Calculated properties

Task: estimate the DFT-HSE06 result for an O vacancy near the interface of monoclinic HfO2(001) on amorphous SiO2 (3.5 Å into the monoclinic HfO2 from interface 2, at a site bonded to 3 Hf) (remark: one site in one model; this method missed its lab check).
Answer: transition level above valence band of monoclinic HfO2 (0/-1) 5.38 eV, transition level below conduction band of monoclinic HfO2 (0/-1) 0.30 eV, transition level above valence band of amorphous SiO2 (0/-1) 5.98 eV, transition level below conduction band of amorphous SiO2 (0/-1) 1.49 eV, transition level above valence band of monoclinic HfO2 (-1/-2) 5.44 eV and transition level below conduction band of monoclinic HfO2 (-1/-2) 0.24 eV